compound, space group, functional, formation energy referenced to the R3c phases of InAlO3 and GaAlO3 [meV per atom]
rhombohedral InGaAl2O6, R3, PBEsol+D3(BJ), 12.54